{"formula": "MgAl", "sg": "R-3m", "xc": "DFT-PBEsol", "lattice constant a [angstrom]": 3.010, "c-axis length [angstrom]": 14.62, "crystallographic density Dx [g cm⁻³]": 2.228, "mean nearest-neighbour (NN) spacing [angstrom]": 2.993, "shortest nearest-neighbor distance [angstrom]": 2.993}
{"formula": "TaWMo2S8", "sg": "Pmm2", "xc": "PBE+D3(BJ)", "lattice constant a [angstrom]": 3.191, "unit-cell edge length b [angstrom]": 11.96, "c-axis length [angstrom]": 5.535}
{"formula": "ZnSnN2", "sg": "R3m", "case": "Ga-for-Zn substitution (GaZn), site fraction 1/7", "xc": "DFT-PBEsol", "lattice constant a [angstrom]": 3.392, "c-axis length [angstrom]": 16.35, "mean dopant–neighbour distance over the 4 closest atoms [angstrom]": 1.974, "change in average atomic volume [%]": 0.327}
{"formula": "RuCuAl2", "sg": "Cmme", "case": "Pd-for-Cu substitution (PdCu), site fraction 1/8", "xc": "DFT-PBEsol", "lattice constant a [angstrom]": 5.075, "unit-cell edge length b [angstrom]": 8.147, "c-axis length [angstrom]": 5.119, "mean dopant–neighbour distance over the 12 closest atoms [angstrom]": 2.694, "change in average atomic volume [%]": 0.745}
{"formula": "AgNaBr2", "sg": "R-3m", "case": "I-for-Br substitution (IBr), site fraction 1/14", "xc": "DFT-PBEsol", "lattice constant a [angstrom]": 4.163, "c-axis length [angstrom]": 19.80, "mean dopant–neighbour distance over the 6 closest atoms [angstrom]": 3.007, "change in average atomic volume [%]": 1.603}
{"formula": "LiSbBr4", "sg": "R-3m", "xc": "PBE+D3(BJ)", "lattice constant a [angstrom]": 4.104, "c-axis length [angstrom]": 32.59}
{"formula": "Te", "sg": "Pm-3m", "lab value": "Te (rhombic): density 6.24 g/cm³ (293 K)", "xc": "DFT-PBEsol", "lattice constant a [angstrom]": 3.153, "crystallographic density Dx [g cm⁻³]": 6.760, "mean nearest-neighbour (NN) spacing [angstrom]": 3.153, "mean separation ⟨d⟩ between tellurium and its 6 closest neighbors [angstrom]": 3.153}
{"formula": "Co2PtPdSi4", "sg": "Pm", "xc": "DFT-PBEsol", "lattice constant a [angstrom]": 5.241, "unit-cell edge length b [angstrom]": 3.394, "c-axis length [angstrom]": 5.860}
{"formula": "YSc4N5", "sg": "I4/mmm", "xc": "DFT-PBEsol", "lattice constant a [angstrom]": 3.232, "c-axis length [angstrom]": 22.74, "crystallographic density Dx [g cm⁻³]": 4.738, "mean nearest-neighbour (NN) spacing [angstrom]": 2.213, "mean separation ⟨d⟩ between yttrium and its 6 closest neighbors [angstrom]": 2.318}
{"formula": "ordered Mg0.75Zn0.25O", "sg": "Pm-3m", "case": "In-for-Zn substitution (InZn), site fraction 1/4", "xc": "DFT-PBE", "lattice constant a [angstrom]": 4.334, "mean dopant–neighbour distance over the 6 closest atoms [angstrom]": 2.219, "change in average atomic volume [%]": 4.346}
{"formula": "CoNi2Si6", "sg": "Immm", "xc": "DFT-PBE", "lattice constant a [angstrom]": 3.822, "unit-cell edge length b [angstrom]": 5.382, "c-axis length [angstrom]": 11.47, "crystallographic density Dx [g cm⁻³]": 4.855, "mean nearest-neighbour (NN) spacing [angstrom]": 2.325, "shortest nearest-neighbor distance [angstrom]": 2.317}
{"formula": "La7RuPdTe2", "sg": "Cm", "case": "Cl substituting for Te (7-fold site), 16.7% Cl", "xc": "DFT (LDA)", "lattice constant a [angstrom]": 18.75, "unit-cell edge length b [angstrom]": 3.981, "c-axis length [angstrom]": 9.747, "mean dopant–neighbour distance over the 7 closest atoms [angstrom]": 3.157, "change in average atomic volume [%]": -1.458}